FeOsTi₂ [Fm-3m, cubic] / DFT-r2SCAN / bulk resistivity at room temperature 5.9 micro-ohm cm
Cu₂I₂KSr₂ [P-6m2, hexagonal] / DFT-PBEsol / bulk resistivity at room temperature 27.9 micro-ohm cm
In₂Pd₃Sr [P6mm, hexagonal] / DFT-PBEsol / bulk resistivity at room temperature 8.4 micro-ohm cm
C₃K₂O₄Ti₅ [R-3m, rhombohedral] / DFT-r2SCAN / bulk resistivity at room temperature 26.9 micro-ohm cm
Heusler AlCu₂Hf [Fm-3m, cubic] / DFT-PBEsol / bulk resistivity at room temperature 13.4 micro-ohm cm
Cs₃Ga₈Sn [I-4m2, tetragonal] / DFT-PBEsol / bulk resistivity at room temperature 131.9 micro-ohm cm
Cd₃Na [Pm-3m, cubic] / DFT-r2SCAN / bulk resistivity at room temperature 10.4 micro-ohm cm
Al₄NiYb [Cmcm, orthorhombic] / DFT-r2SCAN / bulk resistivity at room temperature 10.8 micro-ohm cm
La2CI [P63/mmc] / DFT-PBEsol / bulk resistivity at room temperature 52.6 micro-ohm cm
CaCdN [P4/nmm, tetragonal] / DFT-PBEsol / bulk resistivity at room temperature 16.5 micro-ohm cm
Be₂CoPt [Fm-3m, cubic] / DFT-PBEsol / bulk resistivity at room temperature 3.0 micro-ohm cm
LaYCF [P-3m1] / DFT-r2SCAN / bulk resistivity at room temperature 201.3 micro-ohm cm
CaCo₂Si₂ [I4/mmm, tetragonal] / DFT-r2SCAN / bulk resistivity at room temperature 11.6 micro-ohm cm
BaPtSi [P2₁3, cubic] / DFT-PBEsol / bulk resistivity at room temperature 34.2 micro-ohm cm
TaTc [Pm-3m, cubic] / DFT-r2SCAN / bulk resistivity at room temperature 3.8 micro-ohm cm
NSnZr₂ [P6₃/mmc, hexagonal] / DFT-r2SCAN / bulk resistivity at room temperature 20.3 micro-ohm cm
SbTeThY [P4/mmm, tetragonal] / DFT-r2SCAN / bulk resistivity at room temperature 32.7 micro-ohm cm
AlCuNiPt [P4/nmm, tetragonal] / DFT-r2SCAN / bulk resistivity at room temperature 5.8 micro-ohm cm
ZrGaAl2 [I4/mmm] / DFT-PBEsol / bulk resistivity at room temperature 11.7 micro-ohm cm
NiPSr [P-6m2, hexagonal] / DFT-PBEsol / bulk resistivity at room temperature 18.3 micro-ohm cm
Li₂PPt [R3m, rhombohedral] / DFT-r2SCAN / bulk resistivity at room temperature 19.6 micro-ohm cm
Cu₂LuSi₂ [I4/mmm, tetragonal] / DFT-PBEsol / bulk resistivity at room temperature 9.5 micro-ohm cm
Li₂MgPb [Fm-3m, cubic] / DFT-r2SCAN / bulk resistivity at room temperature 19.4 micro-ohm cm
TiTa2NbB4 [Pmm2] / DFT-PBEsol / bulk resistivity at room temperature 12.4 micro-ohm cm